DFT results

1. CrO5S [P2_12_12_1]: r2SCAN+U ΔHf -1.67 eV per atom
2. Ta3P [P42/n], (210) surface: r²SCAN work function φ 3.64 eV
3. Ca2Fe2As3P [Pm], double counting: fixed, bands: pbesol, kelvin: 600: PBEsol+DMFT at 600 K with a fixed double counting magnetic-ion contribution to the states at the poorer edge of the DMFT gap (0 if there is no gap or a wide band sets it) 0.00 %
4. La3MoO6 (lanthanum molybdenum oxide) [P-1]: r²SCAN V/N 17.1 Å³/atom
5. TiNbAs (titanium niobium arsenide) [Pnma]: r²SCAN bulk modulus 167 GPa
6. intermetallic FeNiIr2 [I-4m2]: r²SCAN computed band gap 0.00 eV
7. intermetallic Co3Pt [Pmmn]: r²SCAN bulk modulus 232 GPa
8. Ti3AlP4 (titanium aluminum phosphide) [P6_3/mmc]: r2SCAN+rVV10 V/N 15.7 Å³/atom